Computed values

With PET-OMAD-S (machine-learned potential), we obtain for trigonal Mg2PbSe2Te (P3m1) an isotropic shear modulus μ (Hill approximation) of 28.37 GPa, an E_VRH of 72.25 GPa, a single-crystal elastic constant C11 of 85.48 GPa, a single-crystal elastic constant C12 of 33.89 GPa, a single-crystal elastic constant C13 of 37.59 GPa and a single-crystal elastic constant C33 of 89.02 GPa.
Calculations on tetragonal Co2As (I4/mmm) with HSEsol yield an isotropic shear modulus μ (Hill approximation) of 108.7 GPa, an E_VRH of 282.1 GPa, a highest Γ-point phonon frequency of the simulation cell of 351.9 cm^-1, a Poisson's ratio νH in the Hill approximation of 0.297, a longitudinal wave velocity of the polycrystalline aggregate of 6.506 km s⁻¹ and a S-wave velocity of the polycrystalline material of 3.495 km s⁻¹.
Calculations on hexagonal GaNbHfC (P-6m2) (at the lattice parameters of TiNbGaC) with PET-OMat-S (machine-learned potential) yield an isotropic shear modulus μ (Hill approximation) of 119.2 GPa, an E_VRH of 301.0 GPa, a single-crystal elastic constant C11 of 357.2 GPa, a single-crystal elastic constant C12 of 140.6 GPa, a single-crystal elastic constant C13 of 145.4 GPa and a single-crystal elastic constant C33 of 324.8 GPa.
Calculations on hexagonal Co2B (P63/mmc) with MACE-MPA-0 (machine-learned potential) yield an isotropic shear modulus μ (Hill approximation) of 104.0 GPa, an E_VRH of 268.8 GPa, a single-crystal elastic constant C11 of 345.3 GPa, a single-crystal elastic constant C12 of 143.8 GPa, a single-crystal elastic constant C13 of 153.5 GPa and a single-crystal elastic constant C33 of 345.2 GPa.
Calculations on rhombohedral ScAuO2 (R-3m) (at the lattice parameters of AgScO2) with SevenNet-l3i5 (machine-learned potential) yield an isotropic shear modulus μ (Hill approximation) of 38.25 GPa, an E_VRH of 104.4 GPa, a single-crystal elastic constant C11 of 173.3 GPa, a single-crystal elastic constant C12 of 77.18 GPa, a single-crystal elastic constant C13 of 103.2 GPa and a single-crystal elastic constant C33 of 302.6 GPa.
With SevenNet-0 (machine-learned potential), we obtain for Rb2PdPtO4 (P1) an isotropic shear modulus μ (Hill approximation) of 11.65 GPa, an E_VRH of 31.05 GPa, a highest Γ-point phonon frequency of the simulation cell of 545.0 cm^-1, a ΔE vs. Amm2 order of 4.865 meV/atom, a Poisson's ratio νH in the Hill approximation of 0.332 and a longitudinal wave velocity of the polycrystalline aggregate of 3.067 km s⁻¹.
Calculations on Hf2Nb2B3 (C2/m) with PET-MAD-S 1.6 (machine-learned potential) yield an isotropic shear modulus μ (Hill approximation) of 83.66 GPa, an E_VRH of 213.4 GPa, a Poisson's ratio νH in the Hill approximation of 0.276, a longitudinal wave velocity of the polycrystalline aggregate of 5.401 km s⁻¹, a S-wave velocity of the polycrystalline material of 3.006 km s⁻¹ and a Debye temperature from elastic constants of 406.5 K.
With PET-MAD-S 1.6 (machine-learned potential), we obtain for trigonal Al2Pd4Mg3 (P-3m1) an isotropic shear modulus μ (Hill approximation) of 41.91 GPa, an E_VRH of 111.3 GPa, a single-crystal elastic constant C11 of 187.1 GPa, a single-crystal elastic constant C12 of 89.82 GPa, a single-crystal elastic constant C13 of 55.86 GPa and a single-crystal elastic constant C33 of 191.4 GPa.
Calculations on cubic Ga3ZnAu2 (Pn-3m) with MACE-MPA-0 (machine-learned potential) yield an isotropic shear modulus μ (Hill approximation) of 10.85 GPa, an E_VRH of 30.96 GPa, a single-crystal elastic constant C11 of 77.62 GPa, a single-crystal elastic constant C12 of 66.97 GPa, a single-crystal elastic constant C44 of 17.41 GPa and a Poisson's ratio νH in the Hill approximation of 0.427.
With SevenNet-l3i5 (machine-learned potential), we obtain for tetragonal BiSnInMg (P4mm) an isotropic shear modulus μ (Hill approximation) of 3.97 GPa, an E_VRH of 11.55 GPa, a single-crystal elastic constant C11 of 48.54 GPa, a single-crystal elastic constant C12 of 42.09 GPa, a single-crystal elastic constant C13 of 39.82 GPa and a single-crystal elastic constant C33 of 44.53 GPa.
With MACE-MPA-0 (machine-learned potential), we obtain for orthorhombic TiHf2GeO8 (Cmmm) an isotropic shear modulus μ (Hill approximation) of 98.18 GPa, an E_VRH of 253.0 GPa, a Poisson's ratio νH in the Hill approximation of 0.288, a longitudinal wave velocity of the polycrystalline aggregate of 6.719 km s⁻¹, a S-wave velocity of the polycrystalline material of 3.664 km s⁻¹ and a Debye temperature from elastic constants of 539.7 K.
Calculations on orthorhombic Al4CuRu3 (Cmmm) with PET-OMat-S (machine-learned potential) yield an isotropic shear modulus μ (Hill approximation) of 102.7 GPa, an E_VRH of 256.4 GPa, a Poisson's ratio νH in the Hill approximation of 0.249, a longitudinal wave velocity of the polycrystalline aggregate of 6.499 km s⁻¹, a S-wave velocity of the polycrystalline material of 3.759 km s⁻¹ and a Debye temperature from elastic constants of 521.0 K.
With PET-OMat-S (machine-learned potential), we obtain for tetragonal K2TeCl4I2 (I4/m) an isotropic shear modulus μ (Hill approximation) of 3.01 GPa, an E_VRH of 7.72 GPa, a single-crystal elastic constant C11 of 9.10 GPa, a single-crystal elastic constant C12 of 1.90 GPa, a single-crystal elastic constant C13 of 5.39 GPa and a single-crystal elastic constant C33 of 12.99 GPa.
Calculations on LaB6 (Pm-3m) with SevenNet-l3i5 (machine-learned potential) yield an isotropic shear modulus μ (Hill approximation) of 84.65 GPa, an E_VRH of 219.0 GPa, a single-crystal elastic constant C11 of 368.1 GPa, a single-crystal elastic constant C12 of 80.93 GPa, a single-crystal elastic constant C44 of 58.58 GPa and a Poisson's ratio νH in the Hill approximation of 0.293. When it is measured, the Young's modulus is 400 GPa, the C11 is 453 GPa, the C12 is 18.2 GPa (single crystal, 300 K, sound velocity), the C44 is 84 GPa (single crystal, 200 K, ultrasonic) and the Poisson's ratio is 0.2.
With PET-OMAD-S (machine-learned potential), we obtain for orthorhombic AgRb2P (Cmcm) an isotropic shear modulus μ (Hill approximation) of 11.97 GPa, an E_VRH of 30.33 GPa, a Poisson's ratio νH in the Hill approximation of 0.267, a longitudinal wave velocity of the polycrystalline aggregate of 2.971 km s⁻¹, a S-wave velocity of the polycrystalline material of 1.674 km s⁻¹ and a Debye temperature from elastic constants of 178.2 K.
Calculations on Cr2Pt3 (I4/mmm) with SevenNet-l3i5 (machine-learned potential) yield an isotropic shear modulus μ (Hill approximation) of 74.28 GPa, an E_VRH of 195.9 GPa, a single-crystal elastic constant C11 of 322.6 GPa, a single-crystal elastic constant C12 of 79.31 GPa, a single-crystal elastic constant C13 of 135.8 GPa and a single-crystal elastic constant C33 of 273.1 GPa.